compound, case, theory, remark, E_TS − E(separated reactants) [eV], reaction barrier from the adsorbed state [eV], "reaction energy with the products still adsorbed, referenced to the separated reactants [eV]", reaction energy from the separated reactants to the separated products [eV]
amorphous SiO2 with 4.1 OH per nm², "reaction O-H* + MoF6 → O-MoF5* + HF at a full inhibitor layer of acetylacetone (enol) (bound by Hacac → C5H7O2* + H*; 0.7 per nm²), 1.45 nm² cell", optB88-vdW//r²SCAN+rVV10, not checked against measurements; one patch of a glass that a learned potential made; the slab has a lower form, -0.01, 0.84, -0.65, -0.18